Within DFT (LDA), a rutile TiO2 supercell (16 formula units) with 1 La and 1 Sb substituting for Ti atoms (lowest arrangement found, stress-free, space group P1, the ideal rutile cell's axes a ≤ b, single domain at 0 K and fixed strain) (remark: the same calculation in r2SCAN+rVV10 missed its lab check; the rutile cell is partly reconstructed; the rutile cell can't hold a distortion that may lower it; seems to include a switch that may be irreversible; the cell is polar, so this may be a frozen ferroelectric's response; undoped rutile TiO2 comes out much too soft) is found to have a permittivity between fields of ±1 MV/cm (along c) of 210, a polarization induced by 1 MV/cm (along c, in the stiffer sense) of 13.42 μC/cm², an energy density stored at 1 MV/cm (along c, in the stiffer sense) of 5.57 J/cm³, a polarization induced by 1 MV/cm (along c, in the softer sense) of 23.54 μC/cm² and an energy density stored at 1 MV/cm (along c, in the softer sense) of 5.69 J/cm³.
rutile-type TiO2 with 1 Ce substituted for Ti per 16 formula units (stress-free, space group Fmm2, the ideal rutile cell's axes a ≤ b, single domain at 0 K and fixed strain) was studied in DFT (LDA) (remark: the same calculation in r2SCAN+rVV10 missed its lab check; the rutile cell can't hold a distortion that may lower it; functionals disagree on how polar it is; the cell is polar, so this may be a frozen ferroelectric's response; its symmetry isn't settled; undoped rutile TiO2 comes out much too soft), where its permittivity between fields of ±1 MV/cm (along b) equals 230, its polarization induced by 1 MV/cm (along b, in the stiffer sense) equals 19.66 μC/cm², its energy density stored at 1 MV/cm (along b, in the stiffer sense) equals 6.84 J/cm³, its polarization induced by 1 MV/cm (along b, in the softer sense) equals 20.97 μC/cm² and its energy density stored at 1 MV/cm (along b, in the softer sense) equals 7.35 J/cm³.
a perovskite SrTiO3 supercell of 8 formula units with 2 Ti replaced by Er and 1 O removed (lowest arrangement found, stress-free, space group P1, pseudocubic axes a ≤ b ≤ c, single domain at 0 K and fixed strain) was studied in DFT (LDA) (remark: the same calculation in r2SCAN+rVV10 missed its lab check; the field probably drives it into or near another form; the cell is polar, so this may be a frozen ferroelectric's response; omits the quantum motion that keeps real SrTiO3 non-polar), where its permittivity between fields of ±1 MV/cm (along b) equals 132, its polarization induced by 1 MV/cm (along b, in the stiffer sense) equals 3.56 μC/cm², its energy density stored at 1 MV/cm (along b, in the stiffer sense) equals 1.70 J/cm³, its polarization induced by 1 MV/cm (along b, in the softer sense) equals 19.67 μC/cm² and its energy density stored at 1 MV/cm (along b, in the softer sense) equals 10.52 J/cm³.
a rutile TiO2 supercell (16 formula units) with 1 Ga and 1 P substituting for Ti atoms (lowest arrangement found, stress-free, space group P1, the ideal rutile cell's axes a ≤ b, single domain at 0 K and fixed strain) was studied in r2SCAN+rVV10 with PBEsol's Born charges and ε∞ (remark: this method missed its lab check; the rutile cell can't hold a distortion that may lower it; the cell is polar, so this may be a frozen ferroelectric's response; undoped rutile TiO2 comes out much too soft), where its permittivity between fields of ±1 MV/cm (along c) equals 149, its polarization induced by 1 MV/cm (along c, in the stiffer sense) equals 11.54 μC/cm², its energy density stored at 1 MV/cm (along c, in the stiffer sense) equals 5.40 J/cm³, its polarization induced by 1 MV/cm (along c, in the softer sense) equals 14.60 μC/cm² and its energy density stored at 1 MV/cm (along c, in the softer sense) equals 6.43 J/cm³.
RP-structured Ba4Zr3O10 ((001) film at -2% biaxial strain, space group Cmce, the ideal Ruddlesden-Popper cell's axes a ≤ b, single domain at 0 K and fixed strain) was studied in r2SCAN+rVV10 with PBEsol's Born charges and ε∞ (remark: not checked against measurements; the Ruddlesden-Popper cell can't hold tilts that may lower it), where its permittivity between fields of ±1 MV/cm (normal to the film) equals 30.5, its polarization induced by 1 MV/cm (normal to the film) equals 2.61 μC/cm² and its energy density stored at 1 MV/cm (normal to the film) equals 1.30 J/cm³.
Within DFT-PBEsol, (P, Li) co-doped anatase TiO2 (3 P_Ti + 1 Li_Ti in 16 f.u.) (lowest arrangement found, stress-free, space group P1, the ideal anatase cell's axes a ≤ b, single domain at 0 K and fixed strain) (remark: the same calculation in r2SCAN+rVV10 missed its lab check) is found to have a permittivity between fields of ±1 MV/cm (along a) of 35.6, a polarization induced by 1 MV/cm (along a, in the stiffer sense) of 3.03 μC/cm², an energy density stored at 1 MV/cm (along a, in the stiffer sense) of 1.49 J/cm³, a polarization induced by 1 MV/cm (along a, in the softer sense) of 3.09 μC/cm² and an energy density stored at 1 MV/cm (along a, in the softer sense) of 1.52 J/cm³.
V/Li co-substituted rutile TiO2 (3 V and 1 Li per 16 f.u., each replacing one Ti) (lowest arrangement found, stress-free, space group P1, the ideal rutile cell's axes a ≤ b, single domain at 0 K and fixed strain) was studied in DFT-PBEsol (remark: the same calculation in r2SCAN+rVV10 missed its lab check; functionals disagree on whether it's polar; the field probably drives it into or near another form; the cell is polar, so this may be a frozen ferroelectric's response; undoped rutile TiO2 comes out much too soft), where its permittivity between fields of ±1 MV/cm (along c) equals 230, its polarization induced by 1 MV/cm (along c, in the stiffer sense) equals 12.79 μC/cm², its energy density stored at 1 MV/cm (along c, in the stiffer sense) equals 5.60 J/cm³, its polarization induced by 1 MV/cm (along c, in the softer sense) equals 27.71 μC/cm² and its energy density stored at 1 MV/cm (along c, in the softer sense) equals 15.17 J/cm³.
Within r2SCAN+rVV10 with PBEsol's Born charges and ε∞, the 8-formula-unit SrTiO3 perovskite supercell with 4 Nd substituted for Sr and 4 Al for Ti (one quasi-random cell, stress-free, space group Cc, pseudocubic axes a ≤ b ≤ c, single domain at 0 K and fixed strain) (remark: this method missed its lab check; omits the quantum motion that keeps real SrTiO3 non-polar) is found to have a permittivity between fields of ±1 MV/cm (along a) of 41.2, a polarization induced by 1 MV/cm (along a, in the stiffer sense) of 3.55 μC/cm², an energy density stored at 1 MV/cm (along a, in the stiffer sense) of 1.75 J/cm³, a polarization induced by 1 MV/cm (along a, in the softer sense) of 3.57 μC/cm² and an energy density stored at 1 MV/cm (along a, in the softer sense) of 1.78 J/cm³.
a perovskite BaTiO3/CaTiO3 (111) superlattice (2 and 2 cation planes in turn, stress-free, space group R3, pseudocubic axes a ≤ b ≤ c, single domain at 0 K and fixed strain) was studied in DFT (LDA) (remark: the same calculation in r2SCAN+rVV10 missed its lab check; the cell is polar, so this may be a frozen ferroelectric's response), where its permittivity between fields of ±1 MV/cm (normal to the layers) equals 68.0, its polarization induced by 1 MV/cm (normal to the layers, in the stiffer sense) equals 4.82 μC/cm², its energy density stored at 1 MV/cm (normal to the layers, in the stiffer sense) equals 2.30 J/cm³, its polarization induced by 1 MV/cm (normal to the layers, in the softer sense) equals 7.03 μC/cm² and its energy density stored at 1 MV/cm (normal to the layers, in the softer sense) equals 3.84 J/cm³.
the 8-formula-unit BaTiO3 perovskite supercell with 1 La substituted for Ba and 1 Al for Ti (one quasi-random cell, stress-free, space group R3m, pseudocubic axes a ≤ b ≤ c, single domain at 0 K and fixed strain) was studied in DFT-PBEsol (remark: the same calculation in r2SCAN+rVV10 missed its lab check; seems to include a switch that may be irreversible; the cell is polar, so this may be a frozen ferroelectric's response), where its permittivity between fields of ±1 MV/cm (along c) equals 219, its polarization induced by 1 MV/cm (along c, in the stiffer sense) equals 6.56 μC/cm², its energy density stored at 1 MV/cm (along c, in the stiffer sense) equals 2.99 J/cm³, its polarization induced by 1 MV/cm (along c, in the softer sense) equals 32.08 μC/cm² and its energy density stored at 1 MV/cm (along c, in the softer sense) equals 6.14 J/cm³.
Within r2SCAN+rVV10 with PBEsol's Born charges and ε∞, RP-structured Ba4Hf3O10 ((001) film at 0% biaxial strain, space group I4/mmm, the ideal Ruddlesden-Popper cell's axes a ≤ b, single domain at 0 K and fixed strain) (remark: not checked against measurements) is found to have a permittivity between fields of ±1 MV/cm (normal to the film) of 23.1, a polarization induced by 1 MV/cm (normal to the film) of 1.96 μC/cm² and an energy density stored at 1 MV/cm (normal to the film) of 0.98 J/cm³.
perovskite-phase CaTiO3 with 1 bismuth and 1 sodium co-substituted for calcium in every 8 formula units (lowest arrangement found, stress-free, space group Pm, pseudocubic axes a ≤ b ≤ c, single domain at 0 K and fixed strain) was studied in r2SCAN+rVV10 with PBEsol's Born charges and ε∞ (remark: this method missed its lab check; the perovskite cell's tilts and polarity may come from its cation order; the cell is polar, so this may be a frozen ferroelectric's response; r2SCAN+rVV10 overestimates undoped CaTiO3's permittivity), where its permittivity between fields of ±1 MV/cm (along a) equals 192, its polarization induced by 1 MV/cm (along a) equals 16.89 μC/cm² and its energy density stored at 1 MV/cm (along a) equals 6.73 J/cm³.